Simulation summary

formula & symmetry & system & functional & result \\
\hline
LaPd₃Si & #99 & (1 1 0)-oriented surface & GGA-PBEsol & E_surf 1.42 J m⁻² \\
Cs₂Pd₃ & #166 & - & r2SCAN meta-GGA & theoretical density 5.77 g/cm^3; cohesive energy (E_coh) 2.62 eV/atom; density of states at the Fermi level 0.469 per eV per atom \\